First-principles data

low-density amorphous InGaZnO4 (5.53 g/cm³), Ga atom (bonded to 4 O; 3.35 Å from the defect) at interstitial H (charge -1; as H on metal; nearest metals Zn at 1.7 Å, In at 1.9 Å, Zn at 3.0 Å, Ga at 3.3 Å and Ga at 3.5 Å)
functional: r2SCAN
remark: not checked against measurements; a learned potential made the glass; usually not the lowest form at this charge; without the cell's charged background, about 0.2 eV higher per unit of positive charge; with the core hole its sign may differ
initial-state contribution to the Ga 1s binding energy shift from the average over Ga atoms in the defect-free film: -0.08 eV
Ga 1s binding energy shift without final-state effects, relative to the same atom in the absence of the defect: -0.10 eV

amorphous In-Ga-Zn oxide (In:Ga:Zn = 1:4:1), Ga atom (bonded to 4 O; 2.43 Å from the defect) at interstitial H (charge -1; as a hydroxyl; nearest metals Ga at 2.4 Å, Zn at 2.6 Å, In at 2.8 Å, In at 2.9 Å and Ga at 3.2 Å)
functional: r2SCAN
remark: not checked against measurements; a learned potential made the glass; metals trap two of the electrons, and in HSE06 such forms are almost never as stable as charge +1; without the cell's charged background, about 0.2 eV higher per unit of positive charge; with the core hole its sign may differ
initial-state contribution to the Ga 1s binding energy shift from the average over Ga atoms in the defect-free film: -0.45 eV
Ga 1s binding energy shift without final-state effects, relative to the same atom in the absence of the defect: 0.08 eV

non-crystalline Ga2O3, Ga atom (bonded to 5 O; 2.64 Å from the defect) at an O vacancy holding two H (charge +2; as one H on metal and a hydroxyl; the missing O was bonded to 4 Ga; nearest metals Ga at 1.8 Å, Ga at 2.1 Å, Ga at 2.2 Å, Ga at 2.4 Å and Ga at 3.3 Å)
functional: r2SCAN
remark: not checked against measurements; a learned potential made the glass; without the cell's charged background, about 0.2 eV higher per unit of positive charge; with the core hole its sign may differ
initial-state contribution to the Ga 1s binding energy shift from the average over Ga atoms in the defect-free film: 0.14 eV
Ga 1s binding energy shift without final-state effects, relative to the same atom in the absence of the defect: 0.13 eV

a-InGaZnO (In:Ga:Zn = 3:1:1), Ga atom (neighbours O at 1.88, 1.90, 1.93 and 2.03 Å; H at 1.66 Å; nearest metal Zn at 2.89 Å; 1.66 Å from the defect) at an O vacancy holding two H (charge 0; as two H on metals; the missing O was bonded to 3 In and 1 Ga; nearest metals Ga at 1.8 Å, In at 2.3 Å, In at 2.7 Å, In at 2.7 Å and In at 3.4 Å)
functional: r2SCAN
remark: not checked against measurements; a learned potential made the glass; with the core hole its sign may differ
initial-state contribution to the Ga 1s binding energy shift from the average over Ga atoms in the defect-free film: 0.06 eV
Ga 1s binding energy shift without final-state effects, relative to the same atom in the absence of the defect: -0.01 eV

amorphous In-Ga-Zn oxide (In:Ga:Zn = 1:3:2), Ga atom (bonded to 4 O; 3.53 Å from the defect) at interstitial H (charge -1; as H on metal; nearest metals Ga at 1.5 Å, Zn at 2.6 Å, Ga at 3.0 Å, Ga at 3.0 Å and Ga at 3.1 Å)
functional: r2SCAN
remark: not checked against measurements; a learned potential made the glass; usually not the lowest form at this charge; without the cell's charged background, about 0.2 eV higher per unit of positive charge; with the core hole its sign may differ
initial-state contribution to the Ga 1s binding energy shift from the average over Ga atoms in the defect-free film: 0.12 eV
Ga 1s binding energy shift without final-state effects, relative to the same atom in the absence of the defect: -0.23 eV